DFT results

Ba2GaNbO6 (space group P4/mmm), neutral Nb vacancy, 40-atom cell, from the pure elements | r2SCAN+D3(BJ) (remark: doubtful: it includes the strain energy of another functional's geometry) | defect formation enthalpy ΔHf: 16.39 eV
Pt4Ag(100) slab (space group C2/m), 12.2 Å thick layer | r2SCAN | ⟨dNN⟩: 2.695 angstrom | slab thickness between the outermost nuclei: 11.06 angstrom | minimum nearest-neighbour distance: 2.626 angstrom
In3Ga2As2Sb3 (space group I-4m2), (100) surface, 4.4 Å film | HISS | theoretical min. direct gap: 1.166 eV
HfZr2SnO8 (space group P-42m) | r2SCAN (remark: doubtful: two programs disagree under PBEsol) | harmonic average of the effective mass of holes over crystal directions: 2.853 mₑ
Cu2CdIn2Se5 (space group Cm), (010) surface, 8.3 Å film | N12 (remark: doubtful: it includes the strain energy of another functional's geometry) | surface energy σ: 0.29 J/m2
La3Ti2N6 (space group I4/mmm) | SevenNet-0 (machine-learned potential) | bulk modulus: 148 GPa
KAlS2 (space group C2/c) | SevenNet-l3i5 (machine-learned potential) | V/N: 28.0 Å³/atom
Ti3Ta4SiC4 (space group P3m1), neutral Ti vacancy (site 2 of 3), 48-atom host supercell | r2SCAN | average outward displacement of the defect's nearest neighbors: 0.035 angstrom | greatest distance moved by any host atom: 0.105 angstrom